Simulation summary

1. Heusler Fe2TiGe: DFT (r2SCAN) magnetic moment 0.00 Bohr magnetons per atom
2. TiCu2H3 (P4/nmm): DFT (r2SCAN) magnetic moment 0.00 Bohr magnetons per atom
3. Y6Sc7Te8Se6 (R-3): DFT (r2SCAN) magnetic moment 0.00 Bohr magnetons per atom
4. Pr4InTe3 (Pm-3m): r2SCAN+rVV10 (remark: 4f moments left out) magnetic moment 0.00 Bohr magnetons per atom